Simulation summary

crystal; space group; system; method; result
Rh₂WO₆; P4₂/mnm, No. 136; (001) surface plane, 18.0 Å slab; PBEsol; calculated band gap 0.00 eV
ZrIrIn5; P4/mmm; Y substituting for Zr, 1 in 4; r2SCAN+SOC; substitution energy -1.17 eV
Sc4BiAs2; P21/m; neutral Sc vacancy (8-fold site), 28-atom cell, from the pure elements; r2SCAN+D3(BJ); formation energy 2.38 eV
Pt₇Sn; Fm-3m, No. 225; neutral vacancy on the platinum sublattice (V(Pt)) (next to 12 Pt), Pt-rich limit, 32-atom supercell; SevenNet-0 (machine-learned potential); formation energy 0.80 eV